| Formula | Case | Theory | Remark | Activation energy [eV] | Reverse barrier from the adsorbed products [eV] | Energetic span of the reaction path, desorption included (largest rise from any state to a later one) [eV] |
|---|---|---|---|---|---|---|
| α-cristobalite SiO2(101) with 4.9 Q3 silanols (single Si-OH) per nm² | reaction O-H* + O-ZrCl3* → (O)2ZrCl2* + HCl (later ligand exchange; following O-H* + ZrCl4 → O-ZrCl3* + HCl; the grafted Zr is bonded to one O and one OH of the surface), cell cross-section 1.63 nm² parallel to the surface | HSE06-D3(BJ)//r²SCAN+rVV10 | r2SCAN+rVV10 missed its lab check on barriers | 0.70 | 0.16 | 0.75 |